DFT results

Task: estimate the transition-state theory on PBEsol with r²SCAN+rVV10's prefactor result for a single manganese adatom on aluminum (111) subjected to 1.5% in-plane biaxial compression (remark: not checked against measurements; only a scale, as the barrier is under 3 kT).
Answer: rate per path of hopping in the easiest direction (25 °C) 5.3e+11 s⁻¹, rate per path of hopping in the easiest direction (100 °C) 7.2e+11 s⁻¹, rate per path of hopping in the easiest direction (250 °C) 1e+12 s⁻¹ and rate per path of hopping in the easiest direction (400 °C) 1.2e+12 s⁻¹